Simulation summary

| compound | case | method | remark | result |
|---|---|---|---|---|
| amorphous InGaZnO4 with 6.9 OH per nm² | C atom (in C8H25N4Zr; bonded to 3 H and N; one of 8 alike) of reacted Zr(NMe2)4 (turned into C8H25N4Zr (with H from the slab, on Ga and O)), coverage 0.86 per nm² | HSE06 ΔSCF on r²SCAN+rVV10 geometries | its lab check passed, but had no case like this; one small patch, and a learned potential made the glass; the surface is metastable, as it has a lower form; other products may be lower | C 1s XPS peak position on a binding-energy scale zeroed at the adsorbate-free surface's vacuum level and calibrated with one measured line 290.44 eV |
| silanol-terminated SiO2(101) in the α-cristobalite structure, αOH = 4.9 OH/nm² (single silanols only) | reaction O-SiH3* + N2H4 → O-SiH2(NHNH2)* + H2 (co-reactant's ligand exchange; following O-H* + SiH3(NiPr2) → O-SiH3* + HNiPr2; the grafted Si is bonded to one O of the surface), surface supercell of 1.63 nm² | HSE06-D3(BJ)//r²SCAN+rVV10 | r2SCAN+rVV10 missed its lab check on barriers; a higher saddle may lie on the way | activation barrier from the adsorbed state 1.46 eV; ΔE‡ measured from the infinitely separated reactants 0.51 eV; reverse reaction barrier relative to the adsorbed product state 1.41 eV |